Task: estimate the HSE06 hybrid DFT result for cubic CaH$_2$ (space group Fm$\bar{3}$m, No. 225) (remark: or more).
Answer: minimum vertical separation between the two highest valence bands near the VBM (HSE06) 3.00 eV